DFT results

| crystal | space group | method | result |
|---|---|---|---|
| Li3AgF5 | R-3c | r2SCAN | magnetic moment 0.00 μB/atom |
| SrGaSiH | P3m1 | r2SCANh | calculated electronic band gap 1.09 eV |